DFT results

| Compound | Space group | Theory | Result |
|---|---|---|---|
| Ni2SbO3 | #2 | r²SCAN+U | mh at 11° to [001] 1.8 m₀; mh* (22° from a) 3.7 m₀; hole effective mass at 11° from the normal to the ac plane 10 m₀ |
| NaInGe | #216 | r2SCAN | mean Na Bader volume 9.0 Å3; mean In Bader volume 30.4 Å3; mean Ge Bader volume 32.6 Å3 |
| Nb2PdSe4S2 | #12 | r²SCAN+rVV10 | electric field gradient Vzz at Nb 5.01 ×10²¹ V/m²; η of the EFG at Nb 0.67; magnitude of CQ(Nb) 38.8 MHz; highest Nb NQR frequency 6.22 MHz; electric field gradient Vzz at S 6.04 ×10²¹ V/m²; η of the EFG at S 0.04 |
| C3H6N8O | #14 | r²SCAN+rVV10 | theoretical band gap Eg 3.43 eV |